| compound | space group | case | theory | remark | result |
|---|---|---|---|---|---|
| Mo2STe3 | Pmn21 | - | r²SCAN+rVV10 | - | lattice constant a 3.447 Å; lattice constant b 5.960 Å; lattice constant c 13.98 Å; density 7.016 g/cm³; mean distance to the nearest neighbour 2.565 Å; mean spacing of the layers 6.990 Å |
| Sc4ZnPt7 | C2 | far pair | PET-MAD-S 1.6 (machine-learned potential) | - | interaction energy of the pair (negative for attraction) -0.163 eV |
| CsCdAs (100) | P4/nmm | thickness t = 11.5 Å | DFT-LDA | - | electron affinity 2.7 eV |
| ZnGa6SnN8 | Pm | neutral Ga interstitial, 32-atom cell, from the pure elements | DFT-LDA | doubtful: it includes the strain energy of another functional's geometry | formation energy 5.7 eV |
| B2 CoGa | - | - | HSE06 hybrid DFT | - | density of states within about 0.4 eV of the Fermi level 0.335 states/eV per atom |
| Y2Pd5Si2 | P4/mmm | substitutional bismuth on the silicon site (Bi_Si), site fraction 1/8 | MACE-MPA-0 (machine-learned potential) | - | substitution energy 1.9 eV |
| TiAl2Br8 | C2/c | - | rVV10 | - | largest spin moment on one atom 1.629 μB |
| ZrTi2TaN4 | P2/m | O substituting for N (next to 2 Ta, 3 Ti and 1 Zr), 1 in 16 | r2SCAN meta-GGA | - | density of states within about 0.4 eV of the Fermi level 0.382 states/eV per atom |